First-principles data

crystal & system & theory & remark & gas-phase electronic contribution to ΔG‡ at 25 °C [kJ mol⁻¹] & continuum solvation term of the activation Gibbs energy ΔG‡ at 25 °C [kJ mol⁻¹] & contribution of the zero-point energy change to the free energy of activation at 25 °C [kJ mol⁻¹] & finite-temperature enthalpy correction to the Gibbs free energy barrier (without ZPVE) at 25 °C [kJ mol⁻¹] & −TΔS contribution to ΔG‡ at 25 °C [kJ mol⁻¹] \\
\hline
the aqueous cleavage of the Si-H bond of Si(GeH3)(SiH3)(OH)-H (a cluster model of SiGe) by HF & 3 further explicit waters, etchant at 1 mol/L, associative path & ωB97M-V/SMD//B3LYP-D4 & this method missed its lab check & 26.6 & -6.6 & -2.9 & 0.1 & 50.8 \\
the aqueous cleavage of the Si-O bond of Si(OSiH3)2(OCH3)-OSiH3 (a cluster model of SiO2) by HF2⁻ & 3 further explicit waters, etchant at 1 mol/L, associative path & ωB97M-V/SMD//B3LYP-D4 & this method missed its lab check & -70.4 & 49.9 & 15.3 & -2.1 & 63.1 \\
wet-etch step in which H$_{3}$PO$_{4}$ in water breaks the Y-O bond of the Y$_{2}$O$_{3}$ cluster model Y(OH)F(H$_{2}$O)-OY(OH)$_{2}$(H$_{2}$O) & plus 3 explicit H2O, etchant conc. 1 M, route beginning with attachment of the incoming group to the metal & ωB97M-V/SMD//B3LYP-D4 & this method missed its lab check; the vibrations don't confirm a saddle; the metal has fewer neighbors than in many solids, so may react far more easily than its film; the metal may hold too few waters; ωB97M-V's barriers on metals are below measured ones; forms with a further bridge, which can be much lower, were left out & 94.2 & -57.8 & -4.7 & 0.3 & -0.9 \\
Al silicate Al-O bond cleavage by HBr (Al(OH)$_{2}$(H$_{2}$O)-OSi(OH)$_{3}$ cluster, water as solvent) & reactants plus 3 explicit H2O, preformed etchant complex conc. 1 M, incoming group attaches to the metal first & ωB97M-V/SMD//B3LYP-D4 & this method missed its lab check; the metal has fewer neighbors than in many solids, so may react far more easily than its film; the metal may hold too few waters; ωB97M-V's barriers on metals are below measured ones; forms with a further bridge, which can be much lower, were left out & -8.2 & 72.8 & -4.8 & -1.3 & 1.8 \\
GeF$_{3}$-OSiH$_{3}$ + HF$_{2}$⁻ reaction (aqueous, Ge-O cleavage, SiGe oxide cluster model) & 3 additional explicit water molecules, 1 M etchant, associative mechanism & ωB97M-V/SMD//B3LYP-D4 & this method missed its lab check & -28.5 & 77.8 & 0.2 & 0.7 & -3.5 \\
the aqueous cleavage of the Si-O bond of Si(OH)2(O⁻)-OSiH3 (a cluster model of SiO2 in an alkali) by water (helped by H3PO4) & 3 further explicit waters, etchant at 1 mol/L, associative path & ωB97M-V/SMD//B3LYP-D4 & this method missed its lab check & 40.6 & 12.5 & -0.6 & -1.9 & 5.8 \\
wet-etch step in which HF in water breaks the Si-N bond of the SiCN cluster model Si(OH)$_{3}$-NHSi(CH$_{3}$)$_{3}$ & 3 additional explicit water molecules, 1 M etchant, associative mechanism & ωB97M-V/SMD//B3LYP-D4 & this method missed its lab check; ωB97M-V's Si-N barriers are far below those from measured etch rates & -49.6 & 3.0 & 16.9 & -1.4 & 54.3 \\
the aqueous cleavage of the Si-Br bond of SiH2(SiH3)-Br (a cluster model of silicon after a halogen's etch) by HF2⁻ & 3 further explicit waters, etchant at 1 mol/L, associative path & ωB97M-V/SMD//B3LYP-D4 & this method missed its lab check; rough, as its top isn't a saddle & -42.6 & 23.2 & 4.3 & 4.5 & 41.9 \\
wet-etch step in which H$_{3}$PO$_{4}$ in water breaks the In-O bond of the In$_{2}$O$_{3}$ cluster model In(OH)$_{2}$(H$_{2}$O)-OIn(OH)$_{2}$(H$_{2}$O) & plus 3 explicit H2O, etchant conc. 1 M, route beginning with attachment of the incoming group to the metal & ωB97M-V/SMD//B3LYP-D4 & this method missed its lab check; the metal has fewer neighbors than in many solids, so may react far more easily than its film; the metal may hold too few waters; ωB97M-V's barriers on metals are below measured ones; forms with a further bridge, which can be much lower, were left out & -10.6 & 41.4 & -0.2 & -1.1 & 2.4 \\
the aqueous cleavage of the Si-O bond of Si(OSiH3)2(CH3)-OSiH3 (a cluster model of a low-k organosilicate) by water (helped by ethylenediamine) & 3 further explicit waters, etchant at 1 mol/L, associative path & ωB97M-V/SMD//B3LYP-D4 & this method missed its lab check & -23.5 & 16.3 & 5.9 & -5.1 & 69.2 \\
Si–Si bond scission by HF$_{2}$⁻ in water for the silicon model cluster SiH$_{2}$(SiH$_{3}$)–SiH$_{3}$ & 3 additional explicit water molecules, 1 M etchant, associative mechanism & ωB97M-V/SMD//B3LYP-D4 & this method missed its lab check; rough, as its top isn't a saddle & 10.1 & 47.4 & -0.7 & 2.4 & 45.3 \\
hydrolysis of the Si–N bond in the silicon nitride cluster model SiH(OH)$_{2}$-NHSiH$_{3}$ by water in aqueous solution & adduct-free direct route in pure H₂O, 3 explicit waters in addition to the reactants & ωB97M-V/SMD//B3LYP-D4 & this method missed its lab check; ωB97M-V's Si-N barriers are far below those from measured etch rates & 73.4 & -30.6 & 0.8 & 0.2 & 38.8 \\
the aqueous cleavage of the Ta-O bond of TaO(OH)2-OTaO(OH)2 (a cluster model of Ta2O5) by HF with H3O⁺ & 3 further explicit waters, etchant at 1 mol/L, its parts already together, a path on which the metal first binds the new group & ωB97M-V/SMD//B3LYP-D4 & this method missed its lab check; the metal has fewer neighbors than in many solids, so may react far more easily than its film; the metal may hold too few waters; ωB97M-V's barriers on metals are below measured ones; forms with a further bridge, which can be much lower, were left out & 85.3 & -14.9 & -0.7 & -2.8 & 4.1 \\
aqueous cleavage of the Si-O bond of SiF2-O in the ring SiF2O(SiH2O)4 (a cluster model of SiO2) by HF with H3O⁺ & associative reaction path, 1 M etchant as a preformed complex, 3 added explicit waters & ωB97M-V/SMD//B3LYP-D4 & this method missed its lab check & -17.1 & -6.4 & 15.6 & -3.0 & 64.5 \\
aqueous cleavage of the Ge-H bond of GeH(GeH3)2-H (a cluster model of germanium) by water (helped by ethylenediamine) & 3 additional explicit water molecules, 1 M etchant, associative mechanism & ωB97M-V/SMD//B3LYP-D4 & this method missed its lab check; rough, as its top isn't a saddle; ωB97M-V's barriers for Ge and SiGe are far above those from measured etch rates & 163.1 & -57.0 & -6.5 & 3.1 & 45.9 \\
wet-etch step in which HBr in water breaks the Ta-O bond of the Ta$_{2}$O$_{5}$ cluster model TaO(OH)$_{2}$-OTaO(OH)$_{2}$ & reactants plus 3 explicit H2O, preformed etchant complex conc. 1 M, incoming group attaches to the metal first & ωB97M-V/SMD//B3LYP-D4 & this method missed its lab check; the metal has fewer neighbors than in many solids, so may react far more easily than its film; the metal may hold too few waters; ωB97M-V's barriers on metals are below measured ones; forms with a further bridge, which can be much lower, were left out & 95.7 & -39.7 & 1.8 & -3.4 & 6.4 \\
Ti-O bond breaking by H$_{2}$O$_{2}$(aq), without O-O scission, in TiO$_{2}$ modeled as a Ti(OH)$_{2}$F-OTi(OH)$_{3}$ cluster & plus 3 explicit H2O, etchant conc. 1 M, route beginning with attachment of the incoming group to the metal & ωB97M-V/SMD//B3LYP-D4 & this method missed its lab check; the metal has fewer neighbors than in many solids, so may react far more easily than its film; the metal may hold too few waters; ωB97M-V's barriers on metals are below measured ones; forms with a further bridge, which can be much lower, were left out & 81.5 & -34.2 & -7.7 & -2.7 & 5.0 \\
the aqueous cleavage of the Ge-O bond of GeH2(SiH3)-OH (a cluster model of SiGe) by OH⁻ & 3 further explicit waters, etchant at 1 mol/L, associative path & ωB97M-V/SMD//B3LYP-D4 & this method missed its lab check & -64.7 & 44.8 & 4.1 & -2.5 & 57.5 \\
Ge(OH)$_{3}$–OGe(OH)$_{3}$ + H2O (aqueous Ge–O cleavage assisted by NH$_{3}$, GeO$_{2}$ cluster model) & 3 additional explicit water molecules, 1 M etchant, associative mechanism & ωB97M-V/SMD//B3LYP-D4 & this method missed its lab check & -56.4 & 0.8 & 20.4 & -8.3 & 75.9 \\
aqueous cleavage of the Si-C bond of Si(OH)3-C≡CH (a cluster model of a low-k film, as made or after a plasma) by HF2⁻ & 3 additional explicit water molecules, 1 M etchant, associative mechanism & ωB97M-V/SMD//B3LYP-D4 & this method missed its lab check; B3LYP-D4 and ωB97M-V disagree, so the saddle may be misplaced & -89.7 & 77.4 & 11.9 & -2.1 & 56.6 \\
aqueous germanium–hydrogen bond oxidation in the GeH(SiH$_{3}$)F–H cluster model of SiGe with HO$_{2}$⁻ as the oxidizing agent & with 3 extra water molecules treated explicitly, 1 mol L⁻¹ etchant, oxidation via a multistep mechanism & ωB97M-V/SMD//B3LYP-D4 & this method missed its lab check; probably too high, as this functional overestimates saddles with a long O-O bond; ωB97M-V's barriers for Ge and SiGe are far above those from measured etch rates & 122.7 & 4.2 & -7.5 & -2.5 & 5.7 \\
aqueous-phase Si–N bond rupture by the F⁻ ion at a corner SiF-NH linkage (silicon nitride modelled as a Si$_{4}$(NH)$_{6}$ cage with H on its other corners) & 3 additional explicit water molecules, 1 M etchant, associative mechanism & ωB97M-V/SMD//B3LYP-D4 & this method missed its lab check; ωB97M-V's Si-N barriers are far below those from measured etch rates & -63.2 & 43.5 & 16.4 & -4.9 & 67.4 \\
aqueous cleavage of the In-O bond of In(OH)2(H2O)-OSn(OH)3 (a cluster model of an oxide of In, Ga, Zn or Sn, such as IGZO or ITO) by HCl & reactants plus 3 explicit H2O, preformed etchant complex conc. 1 M, incoming group attaches to the metal first & ωB97M-V/SMD//B3LYP-D4 & this method missed its lab check; the metal has fewer neighbors than in many solids, so may react far more easily than its film; the metal may hold too few waters; ωB97M-V's barriers on metals are below measured ones; forms with a further bridge, which can be much lower, were left out & 12.0 & 20.5 & 5.9 & -7.1 & 15.1 \\
aqueous cleavage of the Si-F bond of Si(OSiH3)2(OH)-F (a cluster model of fluorinated SiO2) by acid hydrolysis with H3O⁺ & 3 additional explicit water molecules, 1 M etchant, associative mechanism & ωB97M-V/SMD//B3LYP-D4 & this method missed its lab check; probably too high, as the hydronium must stay beside the bond & 7.8 & 29.8 & -0.3 & -1.8 & 56.0 \\